First-principles data

r²SCAN with a full core hole run on amorphous InGaZnO4 generated with a cooling rate of 270 K/ps, O atom (neighbours Zn at 1.84 Å (which has 3 O), Ga at 1.89 Å (5 O), Zn at 1.92 Å (4 O)), pristine structure from quench run 2, 1 eV line broadening, absolute energy scale set by the measured peak of ZnO (remark: not checked against measurements; a learned potential made the glass) finished: O K-edge XANES peak height (absolute cross section, peak 1 of 4) = 0.98 Mb, maximum cross-section σ_max of O K-edge absorption peak 2 of 4 = 0.53 Mb, absolute height of the 3rd of 4 oxygen K-edge absorption peaks = 0.62 Mb, absolute height of the 4th of 4 oxygen K-edge XAS peaks = 0.60 Mb